r²SCAN run on GeSi11 (C2), +0.75% shear deformation between [100] and [010] finished: direction-averaged hole mass m_h (harmonic mean) = 0.216 m_0, strain energy per atom = 0.294 meV per atom, τ_shear = 0.612 GPa
LDA run on ordered InSe0.5S0.5 (Pm), biaxial ε_∥ = -2.4%, (001) plane finished: direction-averaged hole mass m_h (harmonic mean) = 0.207 m_0
RPBE run on ordered AlP0.25As0.75 (Pmm2), biaxial ε_∥ = +1.5%, (001) plane finished: direction-averaged hole mass m_h (harmonic mean) = 0.248 m_0, strain energy per atom = 3.463 meV per atom, mean in-plane stress σ_∥ (positive = tensile) = 1.579 GPa
RPBE run on Ca3SSe2 (P3m1) finished: direction-averaged hole mass m_h (harmonic mean) = 0.704 m_0